* reaction Ru(C2H5)Cp(CO)2* → Ru(CH3CH)Cp(CO)2* + H* on Ru(10-11): harmonic transition-state theory on optB88-vdW//rev-vdW-DF2 (remark: the same calculation in rev-vdW-DF2 missed its lab check on barriers; the barrier may be far too high, as the path may not begin at the reactant's lowest pose) 200 °C forward rate constant, log10(k/s⁻¹) 7.9, 300 °C forward rate constant, log10(k/s⁻¹) 8.9, 400 °C forward rate constant, log10(k/s⁻¹) 9.6, log10 of the reactive sticking coefficient at 300 °C 0.0
* reaction Rh(EtCp)(chd)* + O* → Rh(cyclo[CH2CHCHCHCHCH])(EtCp)* + OH* on Rh(100), chd: 1,3-cyclohexadiene: harmonic transition-state theory on r²SCAN+rVV10//rev-vdW-DF2 (remark: the same calculation in rev-vdW-DF2 missed its lab check on barriers) 200 °C forward rate constant per site at unit coverages, log10(k/s⁻¹) -4.3, 300 °C forward rate constant per site at unit coverages, log10(k/s⁻¹) -1.2, 400 °C forward rate constant per site at unit coverages, log10(k/s⁻¹) 0.9
* reaction Ir(MeCp)(chd)* + H* → Ir(chd)* + MeCpH* on Ir(211), MeCpH: 1-methylcyclopentadiene, chd: 1,3-cyclohexadiene: harmonic transition-state theory on r²SCAN+rVV10//rev-vdW-DF2 (remark: the same calculation in rev-vdW-DF2 missed its lab check on barriers; an adsorbate's ring lies on the surface, and has nearly left its metal; the saddle is only one stage's, and another may be higher; DFT didn't follow the whole path) 200 °C forward rate constant per site at unit coverages, log10(k/s⁻¹) -12.1, 300 °C forward rate constant per site at unit coverages, log10(k/s⁻¹) -7.7, 400 °C forward rate constant per site at unit coverages, log10(k/s⁻¹) -4.7
* CH₃CH₂I(ads) → CH₃CHI(ads) + H(ads) on Mo(110) at a CH₂CHCHCH₂ precoverage of 1.8 nm⁻², periodic surface cell of 1.12 square nanometres: harmonic transition-state theory on RPBE//rev-vdW-DF2 (remark: the layer has a lower arrangement that the search missed; only an estimate, as no saddle converged; may be too fast, as any rise to the separated fragments isn't counted; a reactant or product has no intact minimum; further bonds break past the saddle) 200 °C forward rate constant, log10(k/s⁻¹) 8.4, 300 °C forward rate constant, log10(k/s⁻¹) 9.1, 400 °C forward rate constant, log10(k/s⁻¹) 9.7
* the reaction TiCp2* → Ti(cyclo[CCHCHCHCH])(Cp)* + H* on Si-terminated C49-TiSi2(021) (axes a < c < b): harmonic transition-state theory on RPBE//rev-vdW-DF2 (remark: the surface itself rearranges) 200 °C forward rate constant, log10(k/s⁻¹) 10.6, 300 °C forward rate constant, log10(k/s⁻¹) 11.0, 400 °C forward rate constant, log10(k/s⁻¹) 11.3, log₁₀(k_−1/s⁻¹), reverse step, per site with θ = 1 for each reacting adsorbate, T = 300 °C 2.1
* CH₃N(CH₃)CHCH₂* dissociation to N(CH₃)₂* + CH₂CH* on NiAl(100)-Al: harmonic transition-state theory on rev-vdW-DF2 (remark: this method missed its lab check on barriers) 200 °C forward rate constant, log10(k/s⁻¹) 4.7, 300 °C forward rate constant, log10(k/s⁻¹) 6.4, 400 °C forward rate constant, log10(k/s⁻¹) 7.6, log₁₀(k_−1/s⁻¹), reverse step, per site with θ = 1 for each reacting adsorbate, T = 300 °C 0.7, log10 of the reactive sticking coefficient at 300 °C 0.0
* formation of Ta(HI)NI₃* from Ta(NH)I₄* on the N-terminated (101̄1) facet of ε-phase TaN: harmonic transition-state theory on rev-vdW-DF2 (remark: this method missed its lab check on barriers; the path's real top is probably higher; probably too high; only an estimate, as no saddle converged) 200 °C forward rate constant, log10(k/s⁻¹) -1.3, 300 °C forward rate constant, log10(k/s⁻¹) 1.5, 400 °C forward rate constant, log10(k/s⁻¹) 3.5, log10 of the reverse rate constant in s⁻¹ at 300 °C 11.1
* reaction Al(N(CH3)2)(CH3)* → Al(N(CH3)2)* + CH3* on Al-terminated D023-ZrAl3(110): harmonic transition-state theory on rev-vdW-DF2 (remark: this method missed its lab check on barriers) 200 °C forward rate constant, log10(k/s⁻¹) 4.2, 300 °C forward rate constant, log10(k/s⁻¹) 5.6, 400 °C forward rate constant, log10(k/s⁻¹) 6.6, log₁₀(k_−1/s⁻¹), reverse step, per site with θ = 1 for each reacting adsorbate, T = 300 °C 11.4
* reaction ZrCpCl3* + H* → ZrCpCl2* + HCl* on Si-terminated ZrSi2(021) (axes c < a < b): harmonic transition-state theory on r²SCAN+rVV10//rev-vdW-DF2 (remark: the same calculation in rev-vdW-DF2 missed its lab check on barriers; the barrier may be too low, as DFT didn't follow the whole path) 200 °C forward rate constant per site at unit coverages, log10(k/s⁻¹) -8.2, 300 °C forward rate constant per site at unit coverages, log10(k/s⁻¹) -4.5, 400 °C forward rate constant per site at unit coverages, log10(k/s⁻¹) -1.8, log₁₀(k_−1/s⁻¹), reverse step, per site with θ = 1 for each reacting adsorbate, T = 300 °C 4.4
* reaction Ni(Cp)* → Ni* + (Cp)* on Ni/Si-terminated NiSi(010) (axes b < a < c): harmonic transition-state theory on rev-vdW-DF2 (remark: this method missed its lab check on barriers) 200 °C forward rate constant, log10(k/s⁻¹) 5.4, 300 °C forward rate constant, log10(k/s⁻¹) 6.7, 400 °C forward rate constant, log10(k/s⁻¹) 7.6, log₁₀(k_−1/s⁻¹), reverse step, per site with θ = 1 for each reacting adsorbate, T = 300 °C 5.3
* bond-breaking step SiF₃N(CH₃)₂* → N(CH₃)₂* + SiF₃* on the Mo/Si-terminated (110) slab of tetragonal MoSi₂: harmonic transition-state theory on rev-vdW-DF2 (remark: this method missed its lab check on barriers; DFT didn't follow the whole path) 200 °C forward rate constant, log10(k/s⁻¹) 8.0, 300 °C forward rate constant, log10(k/s⁻¹) 8.7, 400 °C forward rate constant, log10(k/s⁻¹) 9.2, log₁₀(k_−1/s⁻¹), reverse step, per site with θ = 1 for each reacting adsorbate, T = 300 °C 1.9, log10 of the reactive sticking coefficient at 300 °C -3.3
* the reaction Cu(CH3N(CH3)CH2C(CH3)O)(dmap)* → Cu(dmap)* + CH3N(CH3)CH2C(CH3)O* on Al/Cu-terminated η2-CuAl(001) (axes b < c < a), dmap: 1-dimethylamino-2-propoxide: harmonic transition-state theory on rev-vdW-DF2 (remark: this method missed its lab check on barriers; the saddle has no imaginary mode on a rigid slab) 200 °C forward rate constant, log10(k/s⁻¹) 4.2, 300 °C forward rate constant, log10(k/s⁻¹) 5.7, 400 °C forward rate constant, log10(k/s⁻¹) 6.8, log₁₀(k_−1/s⁻¹), reverse step, per site with θ = 1 for each reacting adsorbate, T = 300 °C -4.2
* reaction Pt(CH3)3(Cp)* + O* → Pt(CH3)3* + cyclo[CH(O)CHCHCHCH]* on Pt(111): harmonic transition-state theory on RPBE//rev-vdW-DF2 (remark: only an estimate, as no saddle converged) 200 °C forward rate constant per site at unit coverages, log10(k/s⁻¹) 7.9, 300 °C forward rate constant per site at unit coverages, log10(k/s⁻¹) 8.9, 400 °C forward rate constant per site at unit coverages, log10(k/s⁻¹) 9.7, log₁₀(k_−1/s⁻¹), reverse step, per site with θ = 1 for each reacting adsorbate, T = 300 °C -4.9
* CH₂CH* → CH₂* + CH* on Co/Si-terminated CoSi₂(110): harmonic transition-state theory on rev-vdW-DF2 (remark: this method missed its lab check on barriers) 200 °C forward rate constant, log10(k/s⁻¹) 1.1, 300 °C forward rate constant, log10(k/s⁻¹) 3.1, 400 °C forward rate constant, log10(k/s⁻¹) 4.6, log₁₀(k_−1/s⁻¹), reverse step, per site with θ = 1 for each reacting adsorbate, T = 300 °C 2.3
* cyclo[C(CHCH)CHCHCHCH]* → cyclo[C(CHC)CHCHCHCH]* + H* on the Al-terminated (101̄1) surface of Ni₂Al₃: harmonic transition-state theory on RPBE//rev-vdW-DF2 200 °C forward rate constant, log10(k/s⁻¹) 4.0, 300 °C forward rate constant, log10(k/s⁻¹) 5.7, 400 °C forward rate constant, log10(k/s⁻¹) 6.8, log₁₀(k_−1/s⁻¹), reverse step, per site with θ = 1 for each reacting adsorbate, T = 300 °C 2.7
* reaction MoH2Cp2* + H* → MoH2(Cp)* + CpH* on Mo/N-terminated β-Mo2N(001): harmonic transition-state theory on r²SCAN+rVV10//rev-vdW-DF2 (remark: the same calculation in rev-vdW-DF2 missed its lab check on barriers; an adsorbate's ring lies on the surface, and has nearly left its metal; the saddle is only one stage's, and another may be higher; DFT didn't follow the whole path) 200 °C forward rate constant per site at unit coverages, log10(k/s⁻¹) -3.3, 300 °C forward rate constant per site at unit coverages, log10(k/s⁻¹) -0.4, 400 °C forward rate constant per site at unit coverages, log10(k/s⁻¹) 1.6
* reaction AlH* → Al* + H* on Al/Cu-terminated θ-CuAl2(101): harmonic transition-state theory on optB88-vdW//rev-vdW-DF2 (remark: the same calculation in rev-vdW-DF2 missed its lab check on barriers) 200 °C forward rate constant, log10(k/s⁻¹) 9.9, 300 °C forward rate constant, log10(k/s⁻¹) 10.4, 400 °C forward rate constant, log10(k/s⁻¹) 10.7, log₁₀(k_−1/s⁻¹), reverse step, per site with θ = 1 for each reacting adsorbate, T = 300 °C 8.7
* HfH(NH)* → HfH* + NH* on Hf/N-terminated HfN(100): harmonic transition-state theory on optB88-vdW//rev-vdW-DF2 (remark: the same calculation in rev-vdW-DF2 missed its lab check on barriers) 200 °C forward rate constant, log10(k/s⁻¹) -12.2, 300 °C forward rate constant, log10(k/s⁻¹) -7.8, 400 °C forward rate constant, log10(k/s⁻¹) -4.8, log₁₀(k_−1/s⁻¹), reverse step, per site with θ = 1 for each reacting adsorbate, T = 300 °C 10.8